DFT results

UAs2 (uranium diarsenide) (P4/nmm) by r2SCAN -> magnitude of the spin contribution to the uranium magnetic moment in the presence of SOC 1.69 μ_B
PuIn2RbBr6 (R3) by r²SCAN+U -> magnitude of the spin contribution to the plutonium magnetic moment in the presence of SOC 4.64 μ_B, spin contribution to the total magnetic moment with SOC 4.86 μB per formula unit
Ta3MnS8 (P63mc) by r2SCAN -> magnitude of the spin contribution to the manganese magnetic moment in the presence of SOC 4.05 μ_B, spin contribution to the total magnetic moment with SOC 4.78 μB per formula unit
Rb2AgSn3S8 (R3m) by r²SCAN+rVV10 -> magnitude of the spin contribution to the silver magnetic moment in the presence of SOC 0.25 μ_B
AlPt6Co (P4/mmm) by r2SCAN -> magnitude of the spin contribution to the cobalt magnetic moment in the presence of SOC 2.41 μ_B, spin contribution to the total magnetic moment with SOC 3.72 μB per formula unit
Ru3WV2 (P4/mmm) by r2SCAN -> magnitude of the spin contribution to the vanadium magnetic moment in the presence of SOC 0.24 μ_B
Cs2KCmF6 (P-1) by r2SCAN -> abs(ms) on Cm (SOC) 6.18 μ_B, spin contribution to the total magnetic moment with SOC 6.83 μB per formula unit
GdHICl (P63mc) by r²SCAN+rVV10 -> magnitude of the spin contribution to the gadolinium magnetic moment in the presence of SOC 6.84 μ_B
AgPt9Mn2 (P4/mmm) by r2SCAN -> magnitude of the spin contribution to the manganese magnetic moment in the presence of SOC 4.05 μ_B
CoTa8 (I4/mmm) by r2SCAN -> magnitude of the spin contribution to the cobalt magnetic moment in the presence of SOC 1.41 μ_B, spin contribution to the total magnetic moment with SOC 0.56 μB per formula unit
OsBaTeO6 (P312) by r2SCAN -> magnitude of the spin contribution to the osmium magnetic moment in the presence of SOC 0.99 μ_B
VSnSe2 (P-6m2) by r2SCAN -> magnitude of the spin contribution to the vanadium magnetic moment in the presence of SOC 1.20 μ_B
PuMgRa2O6 (Fm-3m) by r²SCAN+U -> magnitude of the spin contribution to the plutonium magnetic moment in the presence of SOC 1.95 μ_B
AlPtCoMn (F-43m) by r2SCAN -> magnitude of the spin contribution to the manganese magnetic moment in the presence of SOC 3.58 μ_B, magnitude of the spin contribution to the cobalt magnetic moment in the presence of SOC 1.49 μ_B, magnitude of the spin contribution to the platinum magnetic moment in the presence of SOC 0.24 μ_B, spin contribution to the total magnetic moment with SOC 5.02 μB per formula unit
MnMgTl2F6 (Fm-3m) by r²SCAN+U -> magnitude of the spin contribution to the manganese magnetic moment in the presence of SOC 4.30 μ_B
Os2BiO6 (C2/c) by r2SCAN -> magnitude of the spin contribution to the osmium magnetic moment in the presence of SOC 0.04 μ_B
UGa2Br6 (P21/c) by r²SCAN+U -> magnitude of the spin contribution to the uranium magnetic moment in the presence of SOC 1.84 μ_B, spin contribution to the total magnetic moment with SOC 1.91 μB per formula unit
NpCmPo6 (Amm2) by r²SCAN+rVV10 -> magnitude of the spin contribution to the neptunium magnetic moment in the presence of SOC 3.76 μ_B, abs(ms) on Cm (SOC) 6.78 μ_B, spin contribution to the total magnetic moment with SOC 3.78 μB per formula unit
PuB2H8 (R-3m) by r2SCAN -> magnitude of the spin contribution to the plutonium magnetic moment in the presence of SOC 4.84 μ_B, spin contribution to the total magnetic moment with SOC 5.87 μB per formula unit
Am2OCl8 (Immm) by r²SCAN+rVV10 -> magnitude of the spin contribution to the americium magnetic moment in the presence of SOC 4.03 μ_B
IrPdBaO6 (P312) by r2SCAN -> magnitude of the spin contribution to the iridium magnetic moment in the presence of SOC 0.96 μ_B, magnitude of the spin contribution to the oxygen magnetic moment in the presence of SOC 0.19 μ_B
Ir5Mn2SiB2 (P4/mbm) by r2SCAN -> magnitude of the spin contribution to the manganese magnetic moment in the presence of SOC 4.05 μ_B
BaCoNpO5 (C2/c) by r²SCAN+U -> magnitude of the spin contribution to the cobalt magnetic moment in the presence of SOC 2.47 μ_B, magnitude of the spin contribution to the neptunium magnetic moment in the presence of SOC 0.99 μ_B, spin contribution to the total magnetic moment with SOC 3.94 μB per formula unit
Sn4RhCo (C2/c) by r2SCAN -> magnitude of the spin contribution to the cobalt magnetic moment in the presence of SOC 0.62 μ_B